| Compound | Space group | Functional | Remark | Result | lab value |
|---|---|---|---|---|---|
| TiMnGe | P-62m, no. 189 | r2SCAN | - | maximum magnetic moment on an individual atom 3.38 μ_B; spontaneous magnetization 0.66 T; absolute value of the spin polarization at EF 22 %; magnetic energy difference ΔE = E_other − EFM (lowest-energy other order) 118 meV per magnetic atom | - |
| ilmenite-type CoMnO3 | - | r2SCAN | - | maximum magnetic moment on an individual atom 2.47 μ_B; spontaneous magnetization 0.00 T; magnetic energy difference ΔE = E_other − EFM (lowest-energy other order) -110 meV per magnetic atom | saturation magnetisation 0.161 T (ilmenite, 298 K) |
| La6HfO12 | R-3, no. 148 | r2SCAN | - | maximum magnetic moment on an individual atom 0.29 μ_B; spontaneous magnetization 0.08 T; absolute value of the spin polarization at EF 99 %; magnetic energy difference ΔE = E_other − EFM (lowest-energy other order) 13 meV per magnetic atom | - |
| YMn2GeC | Cmcm | r2SCAN | - | maximum magnetic moment on an individual atom 2.50 μ_B; spontaneous magnetization 0.00 T; absolute value of the spin polarization at EF 0.00 %; magnetic energy difference ΔE = E_other − EFM (lowest-energy other order) -86 meV per magnetic atom | - |
| ScZr2Si2 | P4/mbm, no. 127 | r2SCAN+rVV10 | the magnetic order is undecided | maximum magnetic moment on an individual atom 0.18 μ_B; spontaneous magnetization 0.10 T; absolute value of the spin polarization at EF 12 % | - |
| Co2Al3 | I4/mmm, no. 139 | r2SCAN+rVV10 | the magnetic order is undecided | maximum magnetic moment on an individual atom 0.84 μ_B; spontaneous magnetization 0.00 T; absolute value of the spin polarization at EF 0.00 %; magnetic energy difference ΔE = E_other − EFM (lowest-energy other order) -1 meV per magnetic atom | - |
| Bi3RuO7 | C2221, no. 20 | r2SCAN+rVV10 | - | maximum magnetic moment on an individual atom 1.30 μ_B; spontaneous magnetization 0.00 T; magnetic energy difference ΔE = E_other − EFM (lowest-energy other order) -171 meV per magnetic atom | - |
| Gd3Pt5 | P-62m, no. 189 | r2SCAN+rVV10 | the magnetic order is undecided | maximum magnetic moment on an individual atom 7.03 μ_B; spontaneous magnetization 0.00 T; absolute value of the spin polarization at EF 0.00 %; magnetic energy difference ΔE = E_other − EFM (lowest-energy other order) -2 meV per magnetic atom | - |
| MnCo4Ga5 | P4/mmm | r2SCAN | - | maximum magnetic moment on an individual atom 3.18 μ_B; spontaneous magnetization 0.00 T; absolute value of the spin polarization at EF 0.00 %; magnetic energy difference ΔE = E_other − EFM (lowest-energy other order) -8 meV per magnetic atom | - |
| Mn4GeP | Pnma, no. 62 | r2SCAN | - | maximum magnetic moment on an individual atom 3.79 μ_B; spontaneous magnetization 0.23 T; absolute value of the spin polarization at EF 29 %; magnetic energy difference ΔE = E_other − EFM (lowest-energy other order) -21 meV per magnetic atom | - |
| Bi2NiO6 | P42/mnm, no. 136 | r2SCANh | the magnetic order is undecided | maximum magnetic moment on an individual atom 1.68 μ_B; spontaneous magnetization 0.00 T | - |
| FeTe | Cmme, no. 67 | r2SCAN+rVV10 | - | maximum magnetic moment on an individual atom 3.06 μ_B; spontaneous magnetization 0.00 T; magnetic energy difference ΔE = E_other − EFM (lowest-energy other order) -133 meV per magnetic atom | FeTe (P4/nmm): ordered moment 2 μB (for Fe, approximate, slightly off-stoichiometric) |